We ran DFT (r2SCAN) on the (Al_Si + V_O) complex in zircon-type HfSiO4 (most favourable atomic arrangement for each defect charge) (remark: the supercell may bias an open shell's anisotropy; not checked against measurements) and found that its biaxial strain coefficient of the formation energy, (001) plane, tensile strain positive, charge state q = 0 is 7 meV/%, its minimum ∂E_form/∂ε over orientations, uniaxial tension along [100] with lateral relaxation, charge state 0 is -1 meV/% and its dE_f/dε for uniaxial stress ∥ [100] (ε > 0 in tension, q = 0, max. over orientations) is 8 meV/%.
When the (Ca_Zr + Nb_Zr) complex in monoclinic ZrO2 (most favourable atomic arrangement for each defect charge) is calculated with DD-r2SCAN (remark: the pair may not be bound; the supercell may bias an open shell's anisotropy; not checked against measurements), the rate of change of the formation energy with equibiaxial tensile strain in (001), charge -3, Fermi level at the top of the valence band is -263 meV/% and the strain derivative of the defect formation energy under uniaxial tension along [100], charge state -3, Fermi level at the VBM is -182 meV/%.
When the (Ca_Al + Cl_O) complex in α-Al2O3 (most favourable atomic arrangement for each defect charge) is calculated with DD-r2SCAN (remark: the supercell may bias an open shell's anisotropy; not checked against measurements), the rate of change of the formation energy with equibiaxial tensile strain in (001), charge +1, Fermi level at the top of the valence band is -580 meV/%, the strain sensitivity of the defect formation energy under [100] uniaxial tensile stress, signed minimum over orientations (q = +1, Fermi level at VBM) is -249 meV/% and the strain coefficient of the formation energy (tension positive) for uniaxial loading along [100] with free lateral relaxation, most positive over orientations, charge +1, Fermi level at E_V is -150 meV/%.
When Mg on Hf's site next to Y on Hf's site in monoclinic HfO2 [P21/c] (in its lowest form at each charge) is calculated with DD-r2SCAN (remark: the supercell may bias an open shell's anisotropy; not checked against measurements), the biaxial strain coefficient of the formation energy, (001) plane, tensile strain positive, charge state q = 0 is -103 meV/% and the strain derivative of the defect formation energy under uniaxial tension along [100], charge state 0 is -85 meV/%.
We ran DFT (r2SCAN) on the (Al_Si + N_O) complex in sinoite (Si2N2O) (most favourable atomic arrangement for each defect charge) (remark: the supercell may bias an open shell's anisotropy; not checked against measurements) and found that its biaxial strain coefficient of the formation energy, (001) plane, tensile strain positive, charge state q = 0 is -148 meV/% and its strain derivative of the defect formation energy under uniaxial tension along [100], charge state 0 is -49 meV/%.
We ran DFT (r2SCAN) on the (Al_Si + N_O) complex in ZrSiO4 [I4_1/amd] (most favourable atomic arrangement for each defect charge) (remark: the supercell may bias an open shell's anisotropy; not checked against measurements) and found that its rate of change of the formation energy with equibiaxial tensile strain in (001), charge +3, Fermi level at the top of the valence band is -189 meV/%, its strain sensitivity of the defect formation energy under [100] uniaxial tensile stress, signed minimum over orientations (q = +3, Fermi level at VBM) is -111 meV/% and its strain coefficient of the formation energy (tension positive) for uniaxial loading along [100] with free lateral relaxation, most positive over orientations, charge +3, Fermi level at E_V is -70 meV/%.
We ran hybrid DFT (HSE06) on F on O's site next to Ge on Si's site in α-quartz SiO2 [P3221] (in its lowest form at each charge) (remark: the supercell may bias an open shell's anisotropy; not checked against measurements) and found that its biaxial strain coefficient of the formation energy, (001) plane, tensile strain positive, charge state q = 0 is -76 meV/%, its minimum ∂E_form/∂ε over orientations, uniaxial tension along [100] with lateral relaxation, charge state 0 is -51 meV/% and its dE_f/dε for uniaxial stress ∥ [100] (ε > 0 in tension, q = 0, max. over orientations) is -23 meV/%.
When the (N_O + N_O) complex in alpha-quartz GeO2 [P3_121] (most favourable atomic arrangement for each defect charge) is calculated with DD-r2SCAN (remark: the supercell may bias an open shell's anisotropy; not checked against measurements), the rate of change of the formation energy with equibiaxial tensile strain in (001), charge +1, Fermi level at the top of the valence band is 122 meV/%, the strain sensitivity of the defect formation energy under [100] uniaxial tensile stress, signed minimum over orientations (q = +1, Fermi level at VBM) is -16 meV/% and the strain coefficient of the formation energy (tension positive) for uniaxial loading along [100] with free lateral relaxation, most positive over orientations, charge +1, Fermi level at E_V is 115 meV/%.